Calculated properties

r2SCAN+rVV10 run on SrCuAsF7 (P2_1/c, no. 14) finished: net magnetic moment = 0.00 μB/atom
DFT-r2SCAN run on Li4Lu7HfTa4O23N (P1, no. 1) finished: net magnetic moment = 0.00 μB/atom